Calculated properties

monoclinic hafnium oxide, nearest-neighbor Sc(Hf)–V(O) pair, charge 0, spin 1/2, on the O site with 3 Hf at a mean 2.08 Å, about C1 symmetry, nucleus: Sc with 6 O at 2.05 to 2.23 Å, part of the defect, 4.1 Å from the atom with the most spin by DD-PBE0 on HSE06 geometries (remark: not checked against measurements) → eQV_zz/h at the ⁴⁵Sc nucleus -28.9 MHz